First-principles data

[LAK on r²SCAN geometries] a-InGaZnO₄ at a low density of 5.53 g/cm³, Ga atom (bonded to 4 O at 1.81 to 1.95 Å), defect-free quenched configuration #2 (remark: such values missed their lab check; a learned potential made the glass): quadrupole coupling C_Q of ⁷¹Ga = 18.4 MHz